Computed values

Task: estimate the GGA-PBEsol result for Mg$_{2}$Fr$_{4}$Se$_{3}$S (No. 8).
Answer: average electron effective mass 0.21 m_e

Task: estimate the SCAN result for ordered Ga$_{0.8}$Al$_{0.2}$As (No. 82).
Answer: average electron effective mass 0.06 m_e

Task: estimate the r²SCAN result for the tungsten chromium oxide W$_{3}$CrO$_{12}$ (No. 8) (at a pressure of 15 GPa) (remark: doubtful).
Answer: average electron effective mass 1.43 m_e

Task: estimate the r²SCAN+D3(BJ) result for C$_{20}$H$_{8}$S$_{2}$ (No. 14) (at a pressure of 1.5 GPa) (remark: doubtful: the result may have an error that comes from the set-up or the analysis).
Answer: average electron effective mass 7.59 m_e